Calculated properties

Crystal  Space group  Method  Bader volume averaged over Rb sites [Å³]  Bader volume averaged over Cu sites [Å³]  Bader volume averaged over Ga sites [Å³]  Bader volume averaged over F sites [Å³]
GaCuRbF6  C2  r2SCAN+U  26.8  9.2  6.6  15.4